First-principles data

RaHfSi3O9 (space group P-6c2)
functional: r2SCAN
electron occupation of the 5d subshell per hafnium atom: 1.7
centre of gravity of the occupied Hf 5d states with respect to the top of the valence band: -3.28 eV
electron occupation of the 3p subshell per silicon atom: 0.9
centre of gravity of the occupied Si 3p states with respect to the top of the valence band: -4.32 eV
electron occupation of the 2p subshell per oxygen atom: 5.2
centre of gravity of the occupied O 2p states with respect to the top of the valence band: -2.53 eV

Ti3NbS8 (space group R-3m)
functional: r2SCAN+rVV10
ω_p: 2.62 eV
r.m.s. Fermi speed: 3.65 ×10⁵ m/s
bulk resistivity × electron mean free path: 27.7 ×10⁻¹⁶ Ω m²
smallest intraband plasma frequency: 1.33 eV
maximum plasma frequency: 3.07 eV
resistivity–mean free path product along the best axis: 20.7 ×10⁻¹⁶ Ω m²

TaRuS4 (space group Pmn2_1)
functional: r2SCAN+rVV10
average Bader volume per Ru atom: 13.3 Å³
average Bader volume per Ta atom: 11.5 Å³
average Bader volume per S atom: 22.2 Å³

ZnFe2O4 (space group R3m)
functional: r2SCAN+U
valence-band effective DOS at 300 K: 7.4e+19 per cm³
separation of the two highest valence bands in the VBM spin channel: 0.14 eV
magnitude of the VBM offset between spin channels: 0.14 eV

Ga27As26N (space group P1)
functional: r2SCAN
electron occupation of the 4p subshell per arsenic atom: 3.6
centre of gravity of the occupied As 4p states with respect to the top of the valence band: -3.01 eV
electron occupation of the 2p subshell per nitrogen atom: 4.1
centre of gravity of the occupied N 2p states with respect to the top of the valence band: -4.40 eV

Ba2CmRuO6 (space group Fm-3m)
functional: r2SCAN
energy above the convex hull: 0.0 meV atom⁻¹
cohesive energy per atom: 5.76 eV/atom
crystal density: 7.91 g/cm³
net magnetic moment: 4 μB per formula unit
E_form (SOC): -2.646 eV/atom

PaVI6 (space group P-31m)
functional: r2SCAN+U+rVV10 shifted to the HSE06 gap
long-wavelength refractive index: 2.08
ε_∞: 4.31
real refractive index (589 nm): 2.16
long-wavelength birefringence: 0.129
birefringence at 589 nm: 0.166
direct optical absorption onset E_onset at 1 μm⁻¹: 2.49 eV

FrWF6 (space group C2/c)
functional: r2SCAN+U
shortest W–F bond length: 1.89 Å
shortest Fr–F bond length: 3.15 Å

VNi2Rh (space group Pmmn)
functional: r2SCAN
density of electronic states at ε_F: 0.55 per eV per atom

CaTiNi2 (space group P4/mmm)
functional: r2SCAN
size of the Ti NMR quadrupolar coupling C_Q: 21.0 MHz
highest zero-field quadrupole resonance frequency of the Ti nuclei: 4.50 MHz
main component V_zz of the EFG tensor at Ni: -4.94 ×10²¹ V/m²
asymmetry parameter of the electric field gradient at Ni: 0.00
size of the Ni NMR quadrupolar coupling C_Q: 19.3 MHz
highest zero-field quadrupole resonance frequency of the Ni nuclei: 9.67 MHz

Na2Sr2Tl (space group I4/mmm)
functional: r2SCAN
reflectance at a wavelength of 450 nm: 53 %
reflectance at a wavelength of 550 nm: 67 %
reflectance at a wavelength of 633 nm: 72 %
reflectance at a wavelength of 650 nm: 72 %

RbCeCu2F8 (space group I422)
functional: r2SCAN+U
electron occupation of the 4p subshell per rubidium atom: 6.0
centre of gravity of the occupied Rb 4p states with respect to the top of the valence band: -9.86 eV
electron occupation of the 5d subshell per cerium atom: 1.0
centre of gravity of the occupied Ce 5d states with respect to the top of the valence band: -5.94 eV
electron occupation of the 4f subshell per cerium atom: 1.1
centre of gravity of the occupied Ce 4f states with respect to the top of the valence band: -0.61 eV

LaUO2(CN2) (space group Cm)
functional: r2SCAN
magnitude of the U spin magnetic moment with spin-orbit coupling: 2.02 μ_B

Na2LaHgF8 (space group P-1)
functional: r2SCAN
conduction-band effective mass: 10.00 mₑ

C15H14Br2N2O3 (space group P-1)
functional: HSE06
calculated electronic band gap: 3.29 eV

La4BiTeS2 (space group Imma)
functional: r2SCAN+rVV10
ΔE_f: -1.99 eV/atom